HSE06 on r2SCAN geometries run on non-crystalline Ga-Zn oxide of metal composition Ga:Zn = 5:1, Ga atom (bonded to 5 O at 1.87 to 2.04 Å) (the lower in coupling of 2 such), defect-free, quenched sample 7 (remark: such values missed their lab check; a learned potential made the glass) finished: ⁷¹Ga quadrupole coupling constant (C_Q) = -18.5 MHz
r2SCAN meta-GGA run on non-crystalline In-Ga oxide of metal composition In:Ga = 1:5, Ga atom (bonded to 4 O; 3.78 Å from the defect) at an O vacancy with one H 3.2 Å away (charge -1; as H on metal; the missing O was bonded to 3 Ga; the metals nearest to the vacant site are Ga at 1.6 Å, In at 1.8 Å, Ga at 2.1 Å, Ga at 3.1 Å and Ga at 3.4 Å) (remark: such values missed their lab check; a learned potential made the glass; metals trap two of the electrons, and in HSE06 such forms are almost never as stable as charge +1) finished: ⁷¹Ga quadrupole coupling constant (C_Q) = -16.9 MHz, electric field gradient asymmetry parameter = 0.29
LAK on r2SCAN geometries run on non-crystalline Ga-Zn oxide of metal composition Ga:Zn = 2:1, Ga atom (bonded to 4 O; 3.30 Å from the defect) at interstitial H (charge -1; as a hydroxyl; nearest metals Ga at 2.4 Å, Zn at 2.5 Å, Zn at 2.7 Å, Ga at 3.2 Å and Ga at 3.2 Å) (remark: such values missed their lab check; a learned potential made the glass; metals trap two of the electrons) finished: ⁷¹Ga quadrupole coupling constant (C_Q) = -24.1 MHz
r2SCAN meta-GGA run on amorphous indium gallium zinc oxide with an atomic ratio of In:Ga:Zn = 1:4:1, Ga atom (bonded to 4 O; 3.03 Å from the defect) at an O vacancy holding one H (charge +1; as H on metal; the missing O was bonded to 1 In and 2 Ga; nearest metals Ga at 2.0 Å, In at 2.1 Å, Ga at 2.2 Å, Ga at 3.1 Å and In at 3.6 Å) (remark: such values missed their lab check; a learned potential made the glass; the sign means little, as η is near 1) finished: ⁷¹Ga quadrupole coupling constant (C_Q) = -13.7 MHz, electric field gradient asymmetry parameter = 0.99
LAK on r2SCAN geometries run on amorphous indium gallium zinc oxide with an atomic ratio of In:Ga:Zn = 2:1:2, Ga atom (bonded to 5 O; 3.69 Å from the defect) at interstitial H (charge +1; as a hydroxyl; nearest metals Ga at 2.4 Å, Zn at 2.4 Å, Ga at 2.9 Å, Zn at 3.0 Å and In at 3.3 Å) (remark: such values missed their lab check; a learned potential made the glass) finished: ⁷¹Ga quadrupole coupling constant (C_Q) = -19.3 MHz
r2SCAN meta-GGA run on amorphous indium gallium zinc oxide with an atomic ratio of In:Ga:Zn = 3:1:1, Ga atom (bonded to 4 O at 1.83 to 1.85 Å), defect-free, quenched sample 5 (remark: such values missed their lab check; a learned potential made the glass) finished: ⁷¹Ga quadrupole coupling constant (C_Q) = -7.2 MHz, electric field gradient asymmetry parameter = 0.14
HSE06 on r2SCAN geometries run on am-Ga₂O₃, Ga atom (bonded to 6 O; 3.13 Å from the defect) at an O vacancy (charge +2; the missing O was bonded to 3 Ga; nearest metals Ga at 2.1 Å, Ga at 2.1 Å, Ga at 2.2 Å, Ga at 3.1 Å and Ga at 3.1 Å) (remark: such values missed their lab check; a learned potential made the glass) finished: ⁷¹Ga quadrupole coupling constant (C_Q) = 10.6 MHz
HSE06 on r2SCAN geometries run on non-crystalline Ga-Zn oxide of metal composition Ga:Zn = 1:1, Ga atom (bonded to 4 O at 1.83 to 1.89 Å) (the 2nd highest in coupling of 3 such), defect-free, quenched sample 7 (remark: such values missed their lab check; a learned potential made the glass) finished: ⁷¹Ga quadrupole coupling constant (C_Q) = 15.5 MHz
r2SCAN meta-GGA run on amorphous indium gallium zinc oxide with an atomic ratio of In:Ga:Zn = 1:3:2, Ga atom (bonded to 4 O; 3.65 Å from the defect) at an O vacancy (charge 0; the missing O was bonded to 2 In and 2 Zn; nearest metals Zn at 1.4 Å, In at 1.8 Å, Zn at 2.3 Å, In at 3.1 Å and Zn at 3.2 Å) (remark: such values missed their lab check; a learned potential made the glass) finished: ⁷¹Ga quadrupole coupling constant (C_Q) = -11.4 MHz, electric field gradient asymmetry parameter = 0.64
HSE06 on r2SCAN geometries run on non-crystalline In-Ga oxide of metal composition In:Ga = 1:2, Ga atom (bonded to 4 O at 1.77 to 1.92 Å), defect-free, quenched sample 8 (remark: such values missed their lab check; a learned potential made the glass) finished: ⁷¹Ga quadrupole coupling constant (C_Q) = 23.3 MHz
HSE06 on r2SCAN geometries run on amorphous InGaZnO4, Ga atom (bonded to 4 O; 3.94 Å from the defect) at an O vacancy with one H 2.3 Å away (charge -1; as H on metal; the missing O was bonded to 3 In and 1 Ga; the metals nearest to the vacant site are In at 1.9 Å, In at 1.9 Å, Ga at 2.1 Å, In at 2.6 Å and Ga at 3.6 Å) (remark: such values missed their lab check; a learned potential made the glass; it may ionize in a larger cell; metals trap two of the electrons, and in HSE06 such forms are almost never as stable as charge +1) finished: ⁷¹Ga quadrupole coupling constant (C_Q) = -16.5 MHz
HSE06 on r2SCAN geometries run on amorphous indium gallium zinc oxide with an atomic ratio of In:Ga:Zn = 2:1:3, Ga atom (bonded to 4 O at 1.82 to 1.89 Å), defect-free, quenched sample 5 (remark: such values missed their lab check; a learned potential made the glass; the sign means little, as η is near 1) finished: ⁷¹Ga quadrupole coupling constant (C_Q) = 15.1 MHz
LAK on r2SCAN geometries run on amorphous indium gallium zinc oxide with an atomic ratio of In:Ga:Zn = 2:3:1, Ga atom (bonded to 4 O; 3.68 Å from the defect) at an O vacancy holding one H (charge -1; as H on metal; the missing O was bonded to 3 In; nearest metals In at 1.8 Å, In at 2.3 Å, In at 2.5 Å, Zn at 2.9 Å and Ga at 3.0 Å) (remark: such values missed their lab check; a learned potential made the glass; metals trap two of the electrons, and in HSE06 such forms are almost never as stable as charge +1) finished: ⁷¹Ga quadrupole coupling constant (C_Q) = -9.7 MHz
LAK on r2SCAN geometries run on non-crystalline In-Ga oxide of metal composition In:Ga = 1:1, Ga atom (with a share of the trapped electrons; neighbours O at 1.89 and 2.03 Å; H at 1.70 Å; nearest metal In at 2.64 Å; 1.53 Å from the defect) at an O vacancy holding one H (charge -1; as H on metal; the missing O was bonded to 3 In and 1 Ga; nearest metals Ga at 1.5 Å, In at 2.4 Å, In at 2.4 Å, In at 2.5 Å and Ga at 3.6 Å) (remark: such values missed their lab check; a learned potential made the glass; it may ionize in a larger cell; metals trap two of the electrons, and in HSE06 such forms are almost never as stable as charge +1; the sign means little, as η is near 1) finished: ⁷¹Ga quadrupole coupling constant (C_Q) = -17.8 MHz, electric field gradient asymmetry parameter = 0.92
HSE06 on r2SCAN geometries run on amorphous Ga-Zn oxide (Ga:Zn = 1:2), Ga atom (bonded to 4 O; 3.58 Å from the defect) at interstitial H (charge -1; as a hydroxyl; nearest metals Ga at 2.3 Å, Zn at 2.4 Å, Zn at 2.6 Å, Zn at 2.7 Å and Zn at 3.0 Å) (remark: such values missed their lab check; a learned potential made the glass; metals trap two of the electrons, and in HSE06 such forms are almost never as stable as charge +1; includes a lasting rearrangement of the glass) finished: ⁷¹Ga quadrupole coupling constant (C_Q) = -24.8 MHz
HSE06 on r2SCAN geometries run on amorphous indium gallium zinc oxide with an atomic ratio of In:Ga:Zn = 1:2:1, Ga atom (bonded to 4 O; 3.61 Å from the defect) at an O vacancy (charge 0; the missing O was bonded to 1 In and 2 Ga; nearest metals Ga at 1.5 Å, Ga at 1.8 Å, In at 2.9 Å, In at 2.9 Å and Zn at 3.2 Å) (remark: such values missed their lab check; a learned potential made the glass) finished: ⁷¹Ga quadrupole coupling constant (C_Q) = 16.8 MHz